Computed values

V_O defect in the interface region of a-ZrO2 on a-SiO2, 0.3 Å into the amorphous ZrO2 from interface 1, total charge 0, reaction: the O vacancy + H2 → 2 H on its cations by r²SCAN + transition-state theory with a kT/h prefactor (remark: one path at one site in one model; the H2 is bound to the site; may include a change elsewhere in the stack; not checked against measurements) => log10 of the zero-point-corrected reverse rate per second (at 125 °C) -2.4, log10 of the zero-point-corrected reverse rate per second (at 400 °C) 4.1
polar orthorhombic (Pca21) Hf0.5Zr0.5O2 with Gd on 12.5% of the cation sites, Ge on 6.25% of the cation sites and compensating vacancies on 3.12% of the O sites, stress-free, one quasi-random Hf13Zr13Gd4Ge2O62 cell, single domain, axis 1 the long one and 3 along the polarization as counted from fluorite by r²SCAN+rVV10 => clamped-ion piezoelectric constant e33 0.49 C/m², internal-strain part of the piezoelectric constant e33 -1.14 C/m², clamped-ion elastic constant C33 421 GPa
gaseous SnOCl, name: chlorooxotin by binary-encounter-Bethe (BEB) theory on Hartree-Fock orbitals with an ωB97M-V threshold => peak total electron-impact ionization cross section 8.00 Å²
interstitial O in amorphous In-Ga-Zn oxide (In:Ga:Zn = 2:3:1), at a site where it rests at charge 0 as a peroxide ion, with O bonded to Ga at 1.91 Å, In at 2.13 Å, and O bonded to Zn at 2.05 Å, In at 2.25 Å, In at 2.62 Å by HSE06 (relaxed in HSE06) (remark: a learned potential made the glass; not checked against measurements, and a related check on crystals missed; the RPA puts such levels lower in energy; one site in one model) => transition level below conduction band (0/-2) 1.08 eV
a-InGaZnO (In:Ga:Zn = 5:1:6), Ga atom (bonded to 5 O; 3.58 Å from the defect) at an O vacancy holding one H (charge -1; as H on metal; the missing O was bonded to 3 In; nearest metals In at 1.9 Å, In at 2.2 Å, In at 2.4 Å, In at 2.5 Å and Ga at 3.6 Å) by DFT (r2SCAN) (remark: not checked against measurements; a learned potential made the glass; it may ionize in a larger cell; metals trap two of the electrons, and in HSE06 such forms are almost never as stable as charge +1; includes a lasting rearrangement of the glass; without the cell's charged background, about 0.2 eV higher per unit of positive charge; with the core hole its sign may differ) => initial-state Ga 1s binding-energy shift (relative to its element's mean in the defect-free film) 0.38 eV, initial-state Ga 1s binding-energy shift (relative to the same atom without the defect) 0.26 eV
amorphous indium-gallium oxide (3:1 In:Ga), O atom (bonded to 4 In; 3.26 Å from the defect) (the higher in coupling of 2 such) at interstitial H (charge -1; as H on metal; nearest metals In at 1.8 Å, In at 1.9 Å, Ga at 2.8 Å, Ga at 3.0 Å and Ga at 3.7 Å) by LAK on r²SCAN geometries (remark: such values missed their lab check; a learned potential made the glass; usually not the lowest form at this charge) => quadrupole coupling C_Q of ¹⁷O 2.13 MHz
am-InGaZnO4 with a surface OH concentration of 6.9 per nm², surface In atom (bonded to 4 O, and to 2 F of the adsorbate; 1.2 Å below the adsorbate-free surface's top heavy atom) beside reacted ClF3 (split into ClF2O (with O from the slab, on In) and F (on In)), areal coverage of 0.86 per square nanometer by r²SCAN ΔSCF on r²SCAN+rVV10 geometries (remark: its lab check passed, but had no case like this; one small patch, and a learned potential made the glass; the surface is metastable, as it has a lower form; its calibration, in a metal, may not carry over; other products may be lower) => core-level In 3d5/2 binding energy (from the vacuum level of the adsorbate-free surface, calibrated to one measured line) 449.30 eV
amorphous SiO2 with 4.1 F per nm², reaction F* + aniline → NHPh* + HF, 1.45 nm² cell, gas at 10 Pa by transition-state theory on ωB97M-V//r²SCAN+rVV10 (remark: r2SCAN+rVV10 missed its lab check on sticking probabilities; one patch of a glass that a learned potential made; the slab has a lower form) => Arrhenius activation energy of the reaction from the adsorbed state (250 °C) 1.40 eV, log10 of the rate constant of the reaction from the adsorbed state in s⁻¹ (250 °C) -1.8, log10 of the reverse rate constant in s⁻¹ (250 °C) 8.4, log10 of the reaction probability per collision (250 °C) -12.4